Simulation summary

1. Co3Pt (space group P2_1/m): r²SCAN net magnetization 1.5 μB/atom
2. Ca5Ge2Te2 (space group Cmce): r²SCANh net magnetization 0.0 μB/atom